First-principles data

r2SCAN meta-GGA predicts that Al2La3Zn3 (Cmcm) has an electron occupation of the 3p subshell per aluminum atom of 2.6 and a barycentre of the filled part of the Al 3p band referenced to the Fermi energy of -1.88 eV. r2SCAN+rVV10 predicts that La4PtTe3 (Cmmm) has an electron occupation of the 5d subshell per lanthanum atom of 2.1, a barycentre of the filled part of the La 5d band referenced to the Fermi energy of -2.66 eV, an electron occupation of the 4f subshell per lanthanum atom of 0.2, a barycentre of the filled part of the La 4f band referenced to the Fermi energy of -2.46 eV, an electron occupation of the 5d subshell per platinum atom of 8.9 and a barycentre of the filled part of the Pt 5d band referenced to the Fermi energy of -3.48 eV. r2SCAN meta-GGA predicts that EuMoN2O (P1) has an electron occupation of the 2p subshell per oxygen atom of 4.9, a barycentre of the filled part of the O 2p band referenced to the Fermi energy of -4.43 eV, an electron occupation of the 2p subshell per nitrogen atom of 3.9 and a barycentre of the filled part of the N 2p band referenced to the Fermi energy of -4.11 eV. r2SCAN meta-GGA predicts that Sc6RhGa5 (Cmmm) has an electron occupation of the 3d subshell per scandium atom of 1.9, a barycentre of the filled part of the Sc 3d band referenced to the Fermi energy of -2.21 eV, an electron occupation of the 4d subshell per rhodium atom of 8.3, a barycentre of the filled part of the Rh 4d band referenced to the Fermi energy of -2.92 eV, an electron occupation of the 4s subshell per gallium atom of 1.2 and a barycentre of the filled part of the Ga 4s band referenced to the Fermi energy of -6.90 eV. r2SCAN meta-GGA predicts that Ac2O8PuTl (P2/m) has an electron occupation of the 5f subshell per actinium atom of 0.4, a centre of gravity of the occupied Ac 5f states with respect to the top of the valence band of -2.05 eV, an electron occupation of the 6d subshell per plutonium atom of 1.5, a centre of gravity of the occupied Pu 6d states with respect to the top of the valence band of -3.37 eV, an electron occupation of the 5f subshell per plutonium atom of 4.7 and a centre of gravity of the occupied Pu 5f states with respect to the top of the valence band of -1.79 eV. r2SCAN meta-GGA predicts that FeGeIrRu (F-43m) has an electron occupation of the 3d subshell per iron atom of 6.5, a barycentre of the filled part of the Fe 3d band referenced to the Fermi energy of -4.36 eV, an electron occupation of the 4d subshell per ruthenium atom of 7.6, a barycentre of the filled part of the Ru 4d band referenced to the Fermi energy of -3.25 eV, an electron occupation of the 5d subshell per iridium atom of 8.1 and a barycentre of the filled part of the Ir 5d band referenced to the Fermi energy of -4.06 eV. r2SCAN meta-GGA gives AgMg8Pd2 (Cm) an electron occupation of the 4d subshell per palladium atom of 9.7, a barycentre of the filled part of the Pd 4d band referenced to the Fermi energy of -3.24 eV, an electron occupation of the 4d subshell per silver atom of 9.9 and a barycentre of the filled part of the Ag 4d band referenced to the Fermi energy of -5.57 eV. r2SCAN meta-GGA gives Ta4NiRh (I422) an electron occupation of the 5d subshell per tantalum atom of 4.0, a barycentre of the filled part of the Ta 5d band referenced to the Fermi energy of -2.26 eV, an electron occupation of the 3d subshell per nickel atom of 8.7, a barycentre of the filled part of the Ni 3d band referenced to the Fermi energy of -2.67 eV, an electron occupation of the 4d subshell per rhodium atom of 8.1 and a barycentre of the filled part of the Rh 4d band referenced to the Fermi energy of -3.98 eV.